formula	space group	theory	lattice constant a [Å]	lattice constant b [Å]	lattice constant c [Å]	density [g/cm³]	mean distance to the nearest neighbour [Å]	β of the conventional cell [°]
monoclinic Bi2In2Ni3	C2/m	r²SCAN	12.44	4.192	5.414	10.16	2.679	107.7